First-principles data

When a C atom (in C6H19N3OTa; bonded to 3 H and N; one of 6 alike) of the adsorbed product of the step O-Ta(NMe2)4* + H2O → O-Ta(NMe2)3(OH)* + HNMe2 (earlier: Ta(NMe2)5 binds at O-H and loses NMe2 as HNMe2) on hydroxylated hexagonal La2O3(0001) surface at a coverage of 10.0 OH nm⁻² (coverage 0.83 per nm²) is calculated with PBEsol ΔSCF on r2SCAN+rVV10 geometries (remark: its lab check passed, but had no case like this; one of several forms of this termination; the surface is metastable, as it has a lower form; the product may have lower forms; a little less sure, as it converged slowly), the core-level C 1s binding energy (from the vacuum level of the adsorbate-free surface, calibrated to one measured line) is 289.17 eV.